With rev-vdW-DF2, we obtain for an ordered monolayer of the phosphonic acid C11H23O3P (R-PO(OH)2 → RPO3H* + H*, R = undec-10-enyl, H* on a surface anion) on bare GaN(10-10) (remark: not checked against measurements; a small difference, which magnifies errors; at one density or more, protons moved, so the layer isn't quite the equation's product) a differential reaction energy per molecule from 2.43 to 3.04 molecules/nm² (negative = favorable) of -5.9 eV and a differential reaction energy per molecule from 3.04 to 4.06 molecules/nm² (negative = favorable) of -2.8 eV. Calculations on an ordered monolayer of the phosphonic acid C12H11O3P (R-PO(OH)2 → RPO3H* + ½ H2, R = biphenyl-4-yl) on clean Ag(111) with rev-vdW-DF2 (remark: not checked against measurements; a small difference, which magnifies errors) yield a differential reaction energy per molecule from 3.47 to 3.97 molecules/nm² (negative = favorable) of -2.6 eV and a differential reaction energy per molecule from 3.97 to 4.63 molecules/nm² (negative = favorable) of -1.9 eV. Calculations on an ordered monolayer of the phosphonic acid C12H11O3P (R-PO(OH)2 → RPO3H* + ½ H2, R = biphenyl-4-yl) on uncoated RuAl(110) substrate with optB88-vdW on rev-vdW-DF2 geometries (remark: not checked against measurements; r2SCAN+rVV10's magnetism here may be an artefact; a small difference, which magnifies errors) yield a differential reaction energy per molecule from 3.19 to 3.99 molecules/nm² (negative = favorable) of -2.6 eV. Calculations on an ordered monolayer of the phosphonic acid C11H26NO3P (R-PO(OH)2 → RPO3H* + ½ H2, R = 11-aminoundecyl) on clean Cu(100) with r2SCAN+rVV10 on rev-vdW-DF2 geometries (remark: not checked against measurements; a small difference, which magnifies errors) yield a differential reaction energy per molecule from 3.94 to 4.51 molecules/nm² (negative = favorable) of -4.2 eV. Calculations on an ordered monolayer of the phosphonic acid C18H39O3P (R-PO(OH)2 → RPO3H* + H*, R = octadecyl, H* on a surface anion) on uncoated RuO₂(110) substrate with r2SCAN+rVV10 on rev-vdW-DF2 geometries (remark: not checked against measurements; r2SCAN+rVV10's magnetism here may be an artefact; a small difference, which magnifies errors; at one density or more, not every molecule is bonded to the surface; at one density or more, protons moved, so the layer isn't quite the equation's product; at one density or more, without spin, though the layer may be magnetic; at one density or more, a proton has passed between the heads, so the equation gives their average form) yield a differential reaction energy per molecule from 3.40 to 5.10 molecules/nm² (negative = favorable) of -2.4 eV. Calculations on an ordered monolayer of the amine C12H27N (R-NH2 → RNH2*, R = dodecyl) on clean Rh(111) with r2SCAN+rVV10 on rev-vdW-DF2 geometries (remark: not checked against measurements; a small difference, which magnifies errors) yield a differential reaction energy per molecule from 4.02 to 4.60 molecules/nm² (negative = favorable) of -0.9 eV and a differential reaction energy per molecule from 4.60 to 5.36 molecules/nm² (negative = favorable) of -1.3 eV. With optB88-vdW on rev-vdW-DF2 geometries, we obtain for an ordered monolayer of the thiol C18H38S (R-SH → RS* + ½ H2, R = octadecyl) on clean Al(111) (remark: not checked against measurements; a thicker slab binds a little more weakly; a small difference, which magnifies errors) a differential reaction energy per molecule from 3.63 to 4.15 molecules/nm² (negative = favorable) of -2.7 eV and a differential reaction energy per molecule from 4.15 to 4.84 molecules/nm² (negative = favorable) of -3.2 eV. Calculations on an ordered monolayer of the carboxylic acid C19H38O2 (R-COOH → RCOO* + H*, R = octadecyl, H* on a surface anion) on unpassivated (110) face of rutile-structured TiO₂ with rev-vdW-DF2 (remark: not checked against measurements; sensitive to the slab's thickness; a small difference, which magnifies errors) yield a differential reaction energy per molecule from 2.61 to 3.49 molecules/nm² (negative = favorable) of -2.8 eV. Calculations on an ordered monolayer of the carboxylic acid C11H5F17O2 (R-COOH → RCOO* + ½ H2, R = 1H,1H,2H,2H-perfluorodecyl) on clean Ir(111) with rev-vdW-DF2 (remark: not checked against measurements; a thicker slab probably binds a little more strongly; a small difference, which magnifies errors) yield a differential reaction energy per molecule from 2.24 to 2.62 molecules/nm² (negative = favorable) of -2.0 eV and a differential reaction energy per molecule from 2.62 to 3.14 molecules/nm² (negative = favorable) of -1.4 eV. Calculations on an ordered monolayer of the carboxylic acid C12H22O2 (R-COOH → RCOO* + ½ H2, R = undec-10-enyl) on clean Co(0001) with optB88-vdW on rev-vdW-DF2 geometries (remark: not checked against measurements; a small difference, which magnifies errors) yield a differential reaction energy per molecule from 3.81 to 4.76 molecules/nm² (negative = favorable) of -2.4 eV and a differential reaction energy per molecule from 4.76 to 5.44 molecules/nm² (negative = favorable) of -1.9 eV. With BEEF-vdW on rev-vdW-DF2 geometries, we obtain for an ordered monolayer of the amine C4H11N (R-NH2 → RNH2*, R = butyl) on bare Au(111) (remark: not checked against measurements; without the herringbone reconstruction; a small difference, which magnifies errors; at one density or more, not every molecule is bonded to the surface) a differential reaction energy per molecule from 3.92 to 4.58 molecules/nm² (negative = favorable) of 0.3 eV and a differential reaction energy per molecule from 4.58 to 5.49 molecules/nm² (negative = favorable) of -1.2 eV. With rev-vdW-DF2, we obtain for an ordered monolayer of the aminosilane C15H33NSi (O-H* + R-SiMe2(NMe2) → O-SiMe2R* + HNMe2, R = undec-10-enyl) on 4H-SiC (0001) bearing a single OH on each uppermost Si atom (remark: not checked against measurements; on the hexagonally stacked one of this polytype's two terraces; a small difference, which magnifies errors; at one density or more, the reference surface relaxed to a lower form) a differential reaction energy per molecule from 2.04 to 2.44 molecules/nm² (negative = favorable) of -0.3 eV and a differential reaction energy per molecule from 2.44 to 3.05 molecules/nm² (negative = favorable) of -1.2 eV. Calculations on an ordered monolayer of the alkyne C14H26 (R-C≡CH → RCC* + ½ H2, R = dodecyl) on clean Pt(111) with r2SCAN+rVV10 on rev-vdW-DF2 geometries (remark: not checked against measurements; a small difference, which magnifies errors) yield a differential reaction energy per molecule from 3.75 to 4.28 molecules/nm² (negative = favorable) of -2.3 eV and a differential reaction energy per molecule from 4.28 to 5.00 molecules/nm² (negative = favorable) of -2.4 eV. With optB88-vdW on rev-vdW-DF2 geometries, we obtain for an ordered monolayer of the alcohol C12H26O (R-OH → RO* + H*, R = dodecyl, H* on a surface anion) on bare α-Al2O3(1-102) (remark: not checked against measurements; a small difference, which magnifies errors) a differential reaction energy per molecule from 2.74 to 4.11 molecules/nm² (negative = favorable) of -3.6 eV. With optB88-vdW on rev-vdW-DF2 geometries, we obtain for an ordered monolayer of the thiol C6H6S (R-SH → RS* + H*, R = phenyl, H* on a surface anion) on bare tetragonal SrTiO3(001), SrO-ended (remark: not checked against measurements; a small difference, which magnifies errors; at one density or more, protons moved, so the layer isn't quite the equation's product) a differential reaction energy per molecule from 3.30 to 4.95 molecules/nm² (negative = favorable) of -1.2 eV. Calculations on an ordered monolayer of the amine C12H27N (R-NH2 → RNH2*, R = dodecyl) on bare CoSi2(111), ending in a Si-Co-Si trilayer with rev-vdW-DF2 (remark: not checked against measurements; a small difference, which magnifies errors; at one density or more, not every molecule is bonded to the surface) yield a differential reaction energy per molecule from 3.28 to 4.10 molecules/nm² (negative = favorable) of -1.3 eV and a differential reaction energy per molecule from 4.10 to 5.47 molecules/nm² (negative = favorable) of 1.0 eV.